First-principles data

Negative charge carriers (e⁻) in AlS5ScSr2 in Cmc21 was studied in HSE06 + SOC, where its absolute Seebeck coefficient S(T = 300 K) at doping level N = 1e+18 cm⁻³ equals -449 uV/K, its absolute Seebeck coefficient S(T = 300 K) at doping level N = 1e+19 cm⁻³ equals -256 uV/K, its absolute Seebeck coefficient S(T = 300 K) at doping level N = 1e+20 cm⁻³ equals -100 uV/K and its absolute Seebeck coefficient S(T = 300 K) at doping level N = 1e+21 cm⁻³ equals -16 uV/K. Within HSE06 + SOC, negative charge carriers (e⁻) in AlCu2InS2Se2 in C2 is found to have an absolute Seebeck coefficient S(T = 600 K) at doping level N = 1e+18 cm⁻³ of -365 uV/K, an absolute Seebeck coefficient S(T = 600 K) at doping level N = 1e+19 cm⁻³ of -181 uV/K and an absolute Seebeck coefficient S(T = 600 K) at doping level N = 1e+20 cm⁻³ of -58 uV/K. When BaBiO3 (C2/m) is measured, the electronic permittivity is 5.7. Within HSE, rhombohedral barium bismuthate in R-3 is found to have an electronic dielectric constant of 6.99, an optical index n of 2.64, a double refraction of 0.080, a R (below E_g) of 0.204 and an α_e of 13.2 Å³ per formula unit. Cu2As in P4/nmm was studied in r²SCAN, where its vibrational free energy F_vib at T = 50 K equals 24 meV per atom, its vibrational free energy F_vib at T = 100 K equals 19 meV per atom, its vibrational free energy F_vib at T = 200 K equals -5 meV per atom, its vibrational free energy F_vib at T = 298 K equals -39 meV per atom, its vibrational free energy F_vib at T = 600 K equals -190 meV per atom and its vibrational free energy F_vib at T = 1000 K equals -450 meV per atom.